{"formula": "PdN2F2", "sg": "C2/m", "xc": "r2SCAN+rVV10 shifted to the HSE06 gap", "refractive index in the long-wavelength limit": 1.62, "electronic contribution to the dielectric constant": 2.63, "n(589 nm)": 1.66, "double refraction at long wavelengths": 0.213, "birefringence at a wavelength of 589 nm": 0.238, "Abbe number (ν_d)": 18}
{"formula": "CdGe2O5", "sg": "P-1", "xc": "r2SCAN shifted to the HSE06 gap", "refractive index in the long-wavelength limit": 1.89, "electronic contribution to the dielectric constant": 3.59, "n(589 nm)": 1.93, "double refraction at long wavelengths": 0.041, "birefringence at a wavelength of 589 nm": 0.042, "Abbe number (ν_d)": 40}
{"formula": "Tl2TcCl6", "sg": "No. 164", "xc": "r2SCAN+rVV10 shifted to the HSE06 gap", "refractive index in the long-wavelength limit": 2.16, "electronic contribution to the dielectric constant": 4.66, "n(589 nm)": 2.27, "double refraction at long wavelengths": 0.047, "birefringence at a wavelength of 589 nm": 0.055, "Abbe number (ν_d)": 12}
{"formula": "Na2CeAg2S4", "sg": "No. 12", "xc": "r2SCAN shifted to the HSE06 gap", "refractive index in the long-wavelength limit": 2.46, "electronic contribution to the dielectric constant": 6.05, "n(589 nm)": 2.87, "double refraction at long wavelengths": 0.320, "birefringence at a wavelength of 589 nm": 0.720, "lowest photon energy with direct absorption coefficient α_dir ≥ 1 μm⁻¹ [eV]": 1.91}
{"formula": "YZn3As3", "sg": "No. 62", "xc": "r2SCAN shifted to the HSE06 gap", "refractive index in the long-wavelength limit": 3.88, "electronic contribution to the dielectric constant": 15.0, "n(589 nm)": 4.77, "double refraction at long wavelengths": 0.216, "birefringence at a wavelength of 589 nm": 0.920, "lowest photon energy with direct absorption coefficient α_dir ≥ 1 μm⁻¹ [eV]": 1.09}
{"formula": "C20H10F10", "sg": "P-1", "xc": "r2SCAN+rVV10 shifted to the HSE06 gap", "refractive index in the long-wavelength limit": 1.93, "electronic contribution to the dielectric constant": 3.73, "n(589 nm)": 2.43, "double refraction at long wavelengths": 0.943, "birefringence at a wavelength of 589 nm": 1.982, "lowest photon energy with direct absorption coefficient α_dir ≥ 1 μm⁻¹ [eV]": 2.38}
{"formula": "K2NaP", "sg": "No. 194", "xc": "r2SCAN+rVV10 shifted to the HSE06 gap", "refractive index in the long-wavelength limit": 2.44, "electronic contribution to the dielectric constant": 5.93, "n(589 nm)": 2.92, "double refraction at long wavelengths": 0.007, "birefringence at a wavelength of 589 nm": 0.085, "lowest photon energy with direct absorption coefficient α_dir ≥ 1 μm⁻¹ [eV]": 1.24}
{"formula": "BaSn2Cl6", "sg": "No. 12", "xc": "r2SCAN+rVV10 shifted to the HSE06 gap", "refractive index in the long-wavelength limit": 1.99, "electronic contribution to the dielectric constant": 3.98, "n(589 nm)": 2.07, "double refraction at long wavelengths": 0.158, "birefringence at a wavelength of 589 nm": 0.204, "Abbe number (ν_d)": 17}
{"formula": "LiHgPuO5", "sg": "C2/c", "xc": "r2SCAN shifted to the HSE06 gap", "refractive index in the long-wavelength limit": 2.23, "electronic contribution to the dielectric constant": 4.98, "n(589 nm)": 2.41, "double refraction at long wavelengths": 0.129, "birefringence at a wavelength of 589 nm": 0.230, "lowest photon energy with direct absorption coefficient α_dir ≥ 1 μm⁻¹ [eV]": 2.78}
{"formula": "RbAg2TeBr8", "sg": "No. 2", "xc": "r2SCAN+rVV10 shifted to the HSE06 gap", "refractive index in the long-wavelength limit": 3.58, "electronic contribution to the dielectric constant": 12.8, "n(589 nm)": 2.36, "double refraction at long wavelengths": 2.646, "birefringence at a wavelength of 589 nm": 0.846, "lowest photon energy with direct absorption coefficient α_dir ≥ 1 μm⁻¹ [eV]": 0.52}
{"formula": "LiTlPbF6", "sg": "No. 149", "xc": "r2SCAN shifted to the HSE06 gap", "refractive index in the long-wavelength limit": 1.66, "electronic contribution to the dielectric constant": 2.75, "n(589 nm)": 1.69, "double refraction at long wavelengths": 0.003, "birefringence at a wavelength of 589 nm": 0.001, "Abbe number (ν_d)": 28}
{"formula": "Cd2SnAs4", "sg": "No. 62", "xc": "r2SCAN+rVV10 shifted to the HSE06 gap", "refractive index in the long-wavelength limit": 3.69, "electronic contribution to the dielectric constant": 13.6, "n(589 nm)": 4.16, "double refraction at long wavelengths": 0.191, "birefringence at a wavelength of 589 nm": 0.508, "lowest photon energy with direct absorption coefficient α_dir ≥ 1 μm⁻¹ [eV]": 0.84}